Simulation summary

According to rev-vdW-DF2//r²SCAN+rVV10, the reaction Ru(tmm)(CO)3 → Ru(tmm)(CO)2* + CO* (Ru(tmm)(CO)3 = tricarbonyl(trimethylenemethane)ruthenium) at a full inhibitor layer of pyridine (bound by pyridine → C5H4N* + ½ H2; 4.7 per nm²) on W(110) (clean surface) (1.48 nm² surface unit cell) (remark: not checked against measurements; a higher saddle may lie on the way; an unconfirmed saddle; the inhibitors move aside, over an unknown barrier) has a transition-state energy (relative to the separated reactants) of 2.37 eV, an activation barrier (from the adsorbed state) of 2.77 eV and a shift of the transition-state energy by the inhibitor (inhibited less uninhibited surface, each at its best site) of 7.29 eV.
At the PBE0-D3(BJ)/SMD//B3LYP-D4 level, the wet-etch step in which aqueous OH⁻ breaks the Ge-H bond of SiGe (modeled as the cluster GeH(SiH3)F-H) (plus 3 explicit H2O, etchant conc. 1 M, proceeding associatively) (remark: this method missed its lab check; the change with temperature is unreliable; ωB97M-V's barriers for Ge and SiGe are far above those from measured etch rates) shows a log10 of the Eyring rate per bond in s⁻¹ (80 °C, 1 mol/L of etchant) of -1.4.
According to r2SCAN meta-GGA, a Ga atom (neighbours O at 1.87, 1.90 and 1.92 Å; nearest metal Ga at 2.81 Å; 1.77 Å from the defect) with the most spin in its sphere at an O vacancy (charge +1; the missing O was bonded to 1 Ga and 2 Zn; nearest metals Ga at 1.8 Å, Zn at 2.6 Å, Zn at 2.8 Å, In at 3.0 Å and Ga at 3.7 Å) in amorphous InGaZnO4 of low density (4.75 g/cm³) (remark: a learned potential made the glass; this form is never the stable one in HSE06) has a net s spin on the atom (in its PAW sphere) of 0.152 electrons, a net p spin on the atom (in its PAW sphere) of 0.117 electrons and a net d spin on the atom (in its PAW sphere) of 0.005 electrons.
At the r²SCAN ΔSCF on r²SCAN+rVV10 geometries level, an N atom (in C9H24HfN3; bonded to 2 C and Hf; accepting an H bond from N) of the adsorbed product of the step N-H* + Hf(NEtMe)4 → N-Hf(NEtMe)3* + HNEtMe on low-cristobalite SiO2(101) covered with NH2 at an areal density of 4.9 nm⁻² (surface coverage 0.61 nm⁻²) (remark: its lab check passed, but had no case like this; one of several forms of this termination; the surface is metastable, as it has a lower form; the product may have lower forms) shows a core-level N 1s binding energy (from the vacuum level of the adsorbate-free surface, calibrated to one measured line) of 402.03 eV.
At the r²SCAN-D4/SMD//B3LYP-D4 level, the wet-etch step in which aqueous HF2⁻ breaks the Ge-H bond of SiGe (modeled as the cluster Ge(SiH3)(OH)2-H) (plus 3 explicit H2O, etchant conc. 1 M, proceeding associatively) (remark: this method missed its lab check; the change with temperature is unreliable; ωB97M-V's barriers for Ge and SiGe are far above those from measured etch rates) shows a log10 of the Eyring rate per bond in s⁻¹ (80 °C, 1 mol/L of etchant) of -1.4.
According to PBE0-D3(BJ)/SMD//B3LYP-D4, Si–Si bond rupture in aqueous medium with HF2⁻ as the etching species (silicon represented by the cluster Si(SiH3)2(OH)–SiH3) (no further explicit waters, etchant at 1 mol/L, associative path) (remark: this method missed its lab check; with so few waters the separated reactants lie too high, so the etchant seems too reactive) has a Gibbs energy of the reactant complex relative to the separated reactants (25 °C) of 2.9 kJ/mol, a Gibbs energy of the first transition state relative to the separated reactants (Si-F forms and H transfer, 25 °C) of 64.0 kJ/mol, a Gibbs energy of the intermediate relative to the separated reactants (adduct, 25 °C) of 29.4 kJ/mol, a Gibbs energy of the second transition state relative to the separated reactants (Si-Si breaks and 2 H transfers, 25 °C) of 70.7 kJ/mol and a Gibbs energy of the product complex relative to the separated reactants (25 °C) of -75.0 kJ/mol.
At the r²SCAN+rVV10 level, the reaction H(g) → H(surface) on initially bare Ni(111), after adsorbing 1.6 H per nm² (0.62 nm² cell) (remark: this method missed its lab check) shows a mean reaction energy (from zero up to this coverage) of -2.87 eV.
At the HSE06 + one-dimensional multiphonon theory level, a silicon vacancy (V_Si) in Si2N2O (Cmc21) (spin state with total moment 0 μB for defect charge 0 and 1 μB for defect charge -1, metastable form of the defect at charge -1) (remark: one charge is never the lowest (negative U); such values missed their lab check badly, and real capture can be far faster) shows a direct multiphonon capture cross-section at 300 K (electron capture at charge 0) of 1.6e-22 cm², a direct multiphonon capture cross-section at 150 K (electron capture at charge 0) of 1e-22 cm², a direct multiphonon capture cross-section at 450 K (electron capture at charge 0) of 4.9e-22 cm², a direct multiphonon capture coefficient at 300 K (electron capture at charge 0) of 2.7e-15 cm³/s and an activation energy of the capture cross-section near 300 K (electron capture at charge 0) of 0.05 eV.
According to HSE06 on r²SCAN geometries, an In atom (neighbours O at 2.07, 2.16, 2.20, 2.24, 2.24 and 2.49 Å; nearest metal Zn at 2.89 Å; 3.56 Å from the defect) at interstitial H (charge 0; as H on metal; nearest metals Zn at 1.8 Å, Zn at 1.8 Å, In at 3.6 Å, In at 3.6 Å and Zn at 3.6 Å) in amorphous oxide of In and Zn in the atomic ratio 1:1 (remark: a learned potential made the glass; this method's Ga and In couplings were 30 to 70% too small in two measured radicals; the isotropic part lacks core polarization; this form is never the stable one in HSE06) has an isotropic ¹¹⁵In hyperfine coupling of -23.8 MHz, a principal ¹¹⁵In hyperfine value (smallest in size) of -23.5 MHz, a principal ¹¹⁵In hyperfine value (middle in size) of -23.8 MHz and a principal ¹¹⁵In hyperfine value (largest in size) of -24.1 MHz.
At the scalar-relativistic CCSD(T) level, a free pair of neutral copper and antimony atoms (pair energy minus the sum of the isolated-atom energies, lowest state found) (remark: not checked against measurements) shows an interaction energy (2.2 Å apart) of -1.599 eV.
At the ωB97M-V//ωB97X-D3(BJ) level, gaseous VO(OiPr) (name: isopropoxooxovanadium) (remark: not checked against measurements) shows a vertical electron affinity of 1.07 eV, an adiabatic electron affinity of 1.26 eV and an anion vertical detachment energy of 1.38 eV.
According to ωB97M-V//r²SCAN+rVV10, O3 adsorption on GaN(0001) covered by OH on 0.75 and H2O on 0.25 of the top Ga atoms (non-dissociative adsorption, θ = 0.95 nm⁻²) (remark: not checked against measurements; the slab has an unscreened polarization field; the surface is metastable, as it has a lower form) has an adsorption energy (negative if bound) of -0.22 eV.
According to harmonic transition-state theory on rev-vdW-DF2, the reaction CO2* → CO* + O* on Mo(110) (remark: this method missed its lab check on barriers) has a log10 of the forward rate constant in s⁻¹ (200 °C) of 11.0, a log10 of the forward rate constant in s⁻¹ (300 °C) of 11.4, a log10 of the forward rate constant in s⁻¹ (400 °C) of 11.8, a log10 of the backward rate constant in s⁻¹ (300 °C, per site at unit coverages) of -2.7 and a log10 of the reaction probability per collision from the gas (300 °C) of 0.0.
At the r2SCAN meta-GGA level, vacancy-assisted diffusion of substitutional nitrogen on oxygen sites in monoclinic ZrO2 (path: the lowest for long-range travel within one plane, charge +1) (remark: not checked against measurements) shows a migration barrier of 2.11 eV.
According to harmonic transition-state theory on r²SCAN+rVV10//rev-vdW-DF2, the reaction CH2CHCH2* + O* → CH2CHCH* + OH* on Co(0001) (remark: the same calculation in rev-vdW-DF2 missed its lab check on barriers) has a log10 of the forward rate constant in s⁻¹ (200 °C, per site at unit coverages) of 3.2, a log10 of the forward rate constant in s⁻¹ (300 °C, per site at unit coverages) of 4.9, a log10 of the forward rate constant in s⁻¹ (400 °C, per site at unit coverages) of 6.1 and a log10 of the backward rate constant in s⁻¹ (300 °C, per site at unit coverages) of 6.5.
According to r²SCAN+rVV10, tetragonal (P42/nmc) HfO2 with Sc on 6.25% of the cation sites and compensating vacancies on 1.56% of the O sites (clamped to the polar phase's (001) plane at -1% biaxial strain, in its own lowest orientation, one quasi-random Hf30Sc2O63 cell) has a density of 10.291 g/cm³ and an effective polar phonon frequency of 178 cm-1.